Computed values

Compound, Space group, Case, Method, Remark, Result
reactant complex of the gas-phase abstraction Pt(CH3)3Cp + OH → Pt(CH2)(CH3)2Cp + H2O, -, doublet, r²SCAN-D4//ωB97X-D3(BJ), not checked against measurements, 298 K enthalpy referenced to the isolated reactants -23.3 kJ mol⁻¹
Mo(NH)Cl₃*-to-Mo(HCl)NCl₂* conversion on Mo/N-terminated beta-Mo₂N(001), -, -, harmonic transition-state theory on optB88-vdW//rev-vdW-DF2, the same calculation in rev-vdW-DF2 missed its lab check on barriers; the program warned about an electronic state; no saddle was found on the path, log10 of the forward rate constant in s⁻¹ at 200 °C -8.0; log10 of the forward rate constant in s⁻¹ at 300 °C -4.0; log10 of the forward rate constant in s⁻¹ at 400 °C -1.1
appearance of Cl⁺ from gaseous MoHCl₄ under electron impact (co-products: MoHCl₃ + 2 e⁻), -, -, r²SCAN-D4//ωB97X-D3(BJ), not checked against measurements, 0 K thermochemical threshold energy 15.55 eV
β-Si₃N₄(0001) with mixed NH₂ (6.0 per nm²) and NH (6.0 per nm²) termination, -, "reaction N-H* + ZrCl4 → N-ZrCl3* + HCl (first ligand exchange), 1.50 nm² cell", RPBE//r²SCAN+rVV10, r2SCAN+rVV10 missed its lab check on barriers; a higher saddle may lie on the way; other bonds change too, "Ea (relative to the adsorbed state) 1.35 eV; overall reaction barrier, maximum energy rise from any state to a subsequent state, including product desorption 1.35 eV"
amorphous phase of In-Ga-Zn-O with 2:1:1 cation stoichiometry, -, "Ga atom (bonded to 4 O at 1.80 to 1.93 Å) (the lower in coupling of 2 such), defect-free, quenched sample 6", LAK on r²SCAN geometries, such values missed their lab check; a learned potential made the glass, C_Q(⁷¹Ga) 24.4 MHz
chlorine incorporated in place of oxygen in an amorphous In-Zn-O network (In-to-Zn ratio of 5 to 1), -, "at an O site originally bonded to In at 2.10 Å, In at 2.11 Å, In at 2.15 Å, Fermi level at the conduction band minimum, against ½Cl2 and ½O2", HSE06 (relaxed in HSE06), a learned potential made the glass; not checked against measurements; one site in one model; may include the glass's own relaxation, E^f (q = +1) 0.96 eV
gaseous CuFCl, -, name: chlorofluorocopper, CCSD(T)//ωB97X-D3(BJ), not checked against measurements, VEA 3.92 eV; EA (adiabatic) 3.93 eV; anion vertical detachment energy 4.11 eV
ScSi, Cmcm, "single Sc self-diffusion hop by the vacancy mechanism, 3.49 Å jump with fractional vector -0.5, -0.22, -0.5", PBEsol, not checked against measurements, saddle-point energy relative to the initial state 2.25 eV
a-InGaZnO₄ model prepared by cooling at 3 K/ps, -, "O atom (bonded to 3 In and 1 Zn; 3.68 Å from the defect) at interstitial H (charge +1; as a hydroxyl; nearest metals In at 2.5 Å, In at 2.7 Å, In at 2.7 Å, Zn at 2.7 Å and Ga at 2.7 Å)", LAK on r²SCAN geometries, such values missed their lab check; a learned potential made the glass, ¹⁷O QCC (C_Q) -2.47 MHz
TiAl₃, I4/mmm, "Si substitutional on Ti, rich limits set by the pure elements or spontaneous vacancies, ignoring other compounds", PBEsol on r²SCAN geometries, not checked against measurements, dissolution energy of Si from bulk Si (Ti-rich) 2.70 eV; dissolution energy of Si from bulk Si (Al-rich) 1.09 eV
the gas-phase dissociation LuF⁺ → Lu + F⁺, -, -, ωB97M-V//ωB97X-D3(BJ), "not checked against measurements; includes a large, rough spin-orbit shift; an atom's spin-orbit lowering may be too small", D(0 K) 17.49 eV
gaseous CoF2(NH2), -, name: amidodifluorocobalt, ωB97M-V//ωB97X-D3(BJ), -, Co 3d character of the vertically ionized orbital 87 %; Co 4s character of the vertically ionized orbital 8 %; F 2p character of the vertically ionized orbital 4 %; root-mean-square (RMS) radius of the orbital from which the electron is removed in vertical ionization 0.8 Å
gas-phase dissociative ionization e⁻ + IrCp(CO)(N2) → IrCp(CO)⁺ + N2 + 2 e⁻, -, -, r²SCAN-D4//ωB97X-D3(BJ), not checked against measurements, 0 K thermochemical threshold energy 8.60 eV
amorphous In-Zn oxide (In:Zn = 2:1), -, "In atom (bonded to 5 O; 3.69 Å from the defect) at interstitial H (charge -1; as H on metal; nearest metals Zn at 1.6 Å, In at 2.1 Å, In at 3.1 Å, In at 3.6 Å and Zn at 3.6 Å)", r2SCAN, "not checked against measurements; a learned potential made the glass; usually not the lowest form at this charge; without the cell's charged background, about 0.2 eV higher per unit of positive charge; with the core hole its sign may differ", In 1s BE shift (initial state only) vs. mean In BE of the defect-free film 0.12 eV; initial-state In 1s core-level binding energy shift relative to the same atom in the defect-free structure -0.19 eV
the gas-phase reaction Zr(OEt)4 → Zr(OEt)3 + OEt, -, -, CCSD(T)//PBE0-D3(BJ), not checked against measurements, "bond dissociation enthalpy, ΔH_298 477.2 kJ mol⁻¹"
amorphous phase of In-Ga-Zn-O with 4:2:3 cation stoichiometry, -, "Ga atom (bonded to 4 O at 1.85 to 1.92 Å) (the higher in coupling of 2 such), defect-free, quenched sample 2", r2SCAN, such values missed their lab check; a learned potential made the glass, C_Q(⁷¹Ga) 15.8 MHz; electric field gradient asymmetry parameter 0.68
H-passivated GaN(0001), -, "reaction In(CH3)3(g) + H* → In(CH3)2* + CH4(g) (exchange with a surface group; the molecule's C atom bonds to the surface group's H atom, and the rest of the molecule stays on the surface) at a surface Ga atom, H on three top atoms in four, 1.05 nm² cell", HSE06-D3(BJ)//r²SCAN+rVV10, not checked against measurements; other bonds change too; the product isn't quite the equation's, reverse reaction barrier relative to the adsorbed product state 1.00 eV
amorphous phase of In-Ga-Zn-O with 1:3:2 cation stoichiometry, -, "O atom (neighbours Ga at 1.88 Å (which has 4 O), Ga at 1.90 Å (4 O), Ga at 1.99 Å (5 O); 3.3 Å from the defect) at an O vacancy (charge +2; the missing O was bonded to 1 In, 1 Ga and 1 Zn; nearest metals Zn at 2.4 Å, In at 2.5 Å, Ga at 2.8 Å, Zn at 3.1 Å and Zn at 3.3 Å), 1 eV broadening, energy scale calibrated to ZnO's measured peak", LAK with a full core hole on r²SCAN geometries, such values missed their lab check; a learned potential made the glass, "O K-edge absorption onset at a cross section of 0.25 Mb 532.42 eV; O K-edge XAS centroid (528–548 eV) 538.67 eV; X-ray absorption peak energy Ep (O K edge, 1st of 3 peaks) 534.6 eV; E_peak (O K-edge XAS, 2nd of 3 peaks) 540.4 eV; position of the 3rd of 3 oxygen K-edge X-ray absorption peaks 542.5 eV"
unimolecular decomposition of isolated InH⁺ to In and H⁺, -, -, ωB97M-V//ωB97X-D3(BJ), not checked against measurements, D(0 K) 7.91 eV
clean RuAl(110) slab, -, "surface Ru atom (bonded to 6 Al and 4 Ru, and to C of the adsorbate; 0.1 Å above the adsorbate-free surface's top heavy atom) beside intact adsorbed Mo(CO)6, coverage 1.00 per nm²", PBEsol ΔSCF on r²SCAN+rVV10 geometries, "its lab check passed, but had no case like this; its calibration, in a metal, may not carry over; at best metastable, as a reacted form is lower", Fermi-referenced Ru 3d5/2 XPS binding energy calibrated to a single measured peak 279.17 eV
Al/Sc-terminated Al₃Sc(111) with F in a subsurface interstitial position, -, "the most weakly bound atom of an adsorbed layer of 4.6 F atoms/nm² (4 per cell), with the others left on the surface, most stable site up to 2.15 Å deep", r²SCAN+rVV10 on rescaled rev-vdW-DF2 geometries, "the same calculation in rev-vdW-DF2 missed its lab check on pure metals; metastable, as a structure with another adatom moved lies lower", energy relative to the adsorbed state F* 1.43 eV
Si(001)-(2×1)-H surface with the in-plane lattice strained +3.0% from its unstrained value, -, "reaction Si2H6(g) + H* → SiH3* + SiH4(g) (exchange with a surface group; the molecule's Si atom gives one of its own H atoms to the leaving group, and takes the surface's) at a surface Si atom, 2.51 nm² cell", RPBE//r²SCAN+rVV10, not checked against measurements, "Ea (relative to the adsorbed state) 1.66 eV; transition-state energy relative to the separated reactants 2.01 eV; reverse reaction barrier relative to the adsorbed product state 1.97 eV; overall reaction barrier, maximum energy rise from any state to a subsequent state, including product desorption 2.01 eV"
gaseous ScH(NHMe)2, -, name: hydridobis(methylamido)scandium, ωB97M-V without VV10//ωB97X-D3(BJ), -, magnitude of the dipole moment 1.92 D
"SiH3 adsorbed on Ru(0001), with a quarter layer of O in hcp hollows (2×2)", -, "coverage 0.99 per nm², intact", r²SCAN+rVV10, "at best metastable, as a reacted form is lower in r2SCAN+rVV10", surface deformation energy 0.22 eV; E(adsorbate in adsorbed geometry) − E(relaxed free adsorbate) 0.47 eV; interaction energy of the deformed adsorbate and surface -3.93 eV; nonlocal correlation contribution to the adsorption energy (dispersion) -0.30 eV; ΔZPE of adsorption 0.09 eV; maximum adsorbate vibrational wavenumber (harmonic approximation) 2190 cm-1